Calculated properties

Within r²SCAN, BMg₂N₄P (space group I4̄, no. 82) is found to have a volume of 9 Å³/atom.
Cr₂Rb₂SSe₂ (space group C2/m, no. 12) was studied in r2SCAN+rVV10, where its volume equals 26 Å³/atom.
Within r²SCAN, AgBiCd₂S₄ (space group Cmmm, no. 65) is found to have a net magnetization of 0.0 μB per atom.
Within r²SCAN, the (110) face of Be₄FeNb (space group F4̄3m, no. 216) is found to have a surface formation energy of 2.6 J/m^2.
ZnGa2O2 (space group P63/mmc) was studied in r²SCAN, where its crystallographic density D_x equals 5.66 g/cm^3, its energy relative to competing phases equals 360 meV/atom, its atomisation energy per atom equals 3.62 eV atom⁻¹ and its density of states at the Fermi level equals 0.30 per eV per atom.
Within r²SCAN, LaSr (space group P3̄, no. 147) is found to have a net magnetization of 0.0 μB per atom.
Within HSE06, Li₂O₉Tc₄ (space group C2/c, no. 15) is found to have a computed E_gap of 2.2 eV.
Al₆O₁₂W (space group R32, no. 155) was studied in HSE06, where its net magnetization equals 0.0 μB per atom.
Within PBEsol against the same mixture relaxed again, BGeO₂ (space group C2, no. 5) (compare: mixture) is found to have an energy above the competing phase assemblage at the GGA-PBEsol level of 108 meV/atom.
NpPd₂Sb (space group Fm3̄m, no. 225) was studied in r2SCAN+rVV10, where its enthalpy of formation equals -0.7 eV atom⁻¹.
Within r²SCAN, NaFeGe (space group Pmmn) is found to have a compression modulus of 39 GPa.
Ge₅Pt₃ (space group P2₁, no. 4) (nonmagnetic calculation) was studied in r²SCAN, where its volume equals 18 Å³/atom.